Calculations on H3IO2 in Cm with r2SCAN+D4 yield a volume per atom of 15.0 Å³ per atom. Calculations on LaSbF8 in Cccm with DFT-PBEsol yield a volume per atom of 20.4 Å³ per atom. Calculations on OsTeSe in P213 with DFT (r2SCAN) yield a volume per atom of 20.0 Å³ per atom. Calculations on SrHgBr4 in I41/a with r2SCAN+rVV10 yield a volume per atom of 31.8 Å³ per atom.